AlBAsSb in R3m / OFR2 / volume 21 Å³/atom
monoclinic RhCuAg<sub>3</sub> in Cm / PBEsol / volume 15 Å³/atom